| Crystal | Space group | System | Functional | Remark | Result |
|---|---|---|---|---|---|
| half-Heusler IrMnSb | F-43m | neutral Ir-on-Mn antisite, 24-atom cell | BLYP | - | mean density of states in a window of roughly ±0.4 eV centred on EF 0.481 states/eV per atom; spin polarization near the Fermi level 41.74 %; net μ_spin per cell 24.23 μB; highest spin moment of any atom 3.547 μB |
| In₂NP | R3m, no. 160 | neutral v(P), 28-atom host supercell | r²SCAN | doubtful: the average over energy may be far from the value at the Fermi level itself, and can even change the other way | mean density of states in a window of roughly ±0.4 eV centred on EF 0.085 states/eV per atom |
| CSi₃ | R3m, no. 160 | As(Si) (next to 3 C), 1 of 21 replaced | revPBE | doubtful | mean density of states in a window of roughly ±0.4 eV centred on EF 0.142 states/eV per atom |
| Zr₄Ti₄N₅ | P4̄m2, no. 115 | - | rSCAN | - | mean density of states in a window of roughly ±0.4 eV centred on EF 0.569 states/eV per atom |
| ε-HfH₂ | I4/mmm, no. 139 | neutral v(Hf), 48-atom host supercell | rSCAN | - | mean density of states in a window of roughly ±0.4 eV centred on EF 0.194 states/eV per atom |
| Mn3PtNi2Sb3 | P3m1 | neutral Sb vacancy (next to 6 Mn, 1 Ni and 3 Pt), 36-atom cell | PBEsol | - | mean density of states in a window of roughly ±0.4 eV centred on EF 0.370 states/eV per atom; spin polarization near the Fermi level 39.71 %; net μ_spin per cell 48.46 μB; highest spin moment of any atom 3.831 μB |
| Co4HfZrSi4 | Cmmm | - | revPBE | - | mean density of states in a window of roughly ±0.4 eV centred on EF 0.608 states/eV per atom; energy of mixing ΔE_mix (reference states: Co₂HfSi₂ and Co₂ZrSi₂, both in space group I4/mmm) 0.035 meV atom⁻¹ |
| RhNiAs | P4/nmm, no. 129 | Zn(As), 12.5% Zn substitution | PBEsol | doubtful | mean density of states in a window of roughly ±0.4 eV centred on EF 0.459 states/eV per atom |
| Nb2SC MAX phase | P63/mmc | neutral Nb vacancy, 32-atom cell | TPSS | - | mean density of states in a window of roughly ±0.4 eV centred on EF 0.368 states/eV per atom |
| Sc₃BIn | R3̄m, no. 166 | - | r²SCAN | doubtful | mean density of states in a window of roughly ±0.4 eV centred on EF 0.713 states/eV per atom |
| TaSiC₂ | P3m1, no. 156 | P(C) (next to 4 Ta), 1 of 16 replaced | PBEsol | - | mean density of states in a window of roughly ±0.4 eV centred on EF 0.260 states/eV per atom |
| ZrMoSe₂Te₂ | Pm, no. 6 | neutral Se(Te) (3-fold site), 24-atom host supercell | r²SCAN+rVV10 | - | mean density of states in a window of roughly ±0.4 eV centred on EF 0.462 states/eV per atom |
| Ni₂Cu₂N | P4/mmm, no. 123 | Al(Cu), 25% Al substitution | LDA | - | mean density of states in a window of roughly ±0.4 eV centred on EF 0.454 states/eV per atom |
| Au₃In₂Ga₄ | P3̄m1, no. 164 | - | PBEsol | - | mean density of states in a window of roughly ±0.4 eV centred on EF 0.317 states/eV per atom |
| Co₃Al₂GeO₈ | Imm2, no. 44 | - | PBE | doubtful | mean density of states in a window of roughly ±0.4 eV centred on EF 0.411 states/eV per atom; spin polarization near the Fermi level -16.08 % |
| TaNbVN₃ | P3m1, no. 156 | - | PBE | - | mean density of states in a window of roughly ±0.4 eV centred on EF 0.147 states/eV per atom |
| Ta4VC5 | R-3m | - | PBE | - | mean density of states in a window of roughly ±0.4 eV centred on EF 0.386 states/eV per atom |
| Pd₅InP | P4/mmm, no. 123 | As(P), 25% As substitution | PBEsol | - | mean density of states in a window of roughly ±0.4 eV centred on EF 0.212 states/eV per atom |
| Ga3AsSb2 | P3m1 | neutral As vacancy, under +3% of biaxial strain in the (0001) plane ({111} on the underlying cubic axes), 24-atom cell | rSCAN | doubtful | mean density of states in a window of roughly ±0.4 eV centred on EF 0.149 states/eV per atom |
| NaAg₂ | Fd3̄m, no. 227 | - | LAK | - | mean density of states in a window of roughly ±0.4 eV centred on EF 0.270 states/eV per atom |
| InBP₂ | R3m, no. 160 | Ti(In), 1 of 7 replaced | PBEsol | - | mean density of states in a window of roughly ±0.4 eV centred on EF 0.247 states/eV per atom |
| TaWCN | Pmm2, no. 25 | neutral v(N), 32-atom host supercell | rSCAN | - | mean density of states in a window of roughly ±0.4 eV centred on EF 0.210 states/eV per atom |
| Li₂MgTl | Fm3̄m, no. 225 | - | WC | doubtful | mean density of states in a window of roughly ±0.4 eV centred on EF 0.309 states/eV per atom |
| TaC | Immm | - | PBEsol | - | mean density of states in a window of roughly ±0.4 eV centred on EF 0.320 states/eV per atom |